Simulation summary

formula	system	theory	remark	energy of the transition state less that on the clean surface, both relative to the gas [eV]
the reaction OH* → H* + O* on Ir(211) precovered with 9.1 O per nm²	1.09 nm² cell	optB88-vdW//rev-vdW-DF2	the same calculation in rev-vdW-DF2 missed its lab check on clean surfaces' barriers; the layer has a lower arrangement that the search missed; the layer rearranges into a higher form than its reference, and a lower one may exist; the search may have missed a lower arrangement of the layer	1.17
reaction CH3CH2I* → CH3CHI* + H* on Ru(0001) precovered with 1.3 DMPD per nm²	1.59 nm² cell, dmpd: 2,4-dimethylpentadienyl	rev-vdW-DF2	this method missed its lab check on clean surfaces' barriers; only an estimate, as no saddle converged; the clean surface's cell may differ in width; the clean surface's value is doubtful; further bonds break past the saddle	0.92